First-principles data

LaSeO₃F (No. 2), -3% [001] uniaxial strain / SevenNet-0 (machine-learned potential) / total energy per atom referenced to zero strain 8.321 meV atom⁻¹ / longitudinal stress in uniaxial tension (+) or compression (−) -2.824 GPa
KN₃ (No. 166), [1-100], [11-20] shear strain component = +4.5% / PET-OMat-S+D3(BJ) (machine-learned potential) / total energy per atom referenced to zero strain 0.751 meV atom⁻¹ / τ_shear 0.235 GPa
MgZrIrIn (No. 216), (001) in-plane biaxial strain of -1.5% / DFT-LDA / total energy per atom referenced to zero strain 2.444 meV atom⁻¹ / mean biaxial stress (tension positive) -1.475 GPa
BiTeF (No. 186), (0001) in-plane biaxial strain of +2% / PET-MAD-S 1.6 (machine-learned potential) / total energy per atom referenced to zero strain 5.843 meV atom⁻¹ / mean biaxial stress (tension positive) 1.619 GPa